DFT results

Li2TaNbO6 (P4/mmm); PBE; directionally averaged hole effective mass (harmonic mean) 1.765 m0
AlBN2 (P3m1); r2SCAN; directionally averaged hole effective mass (harmonic mean) 0.786 m0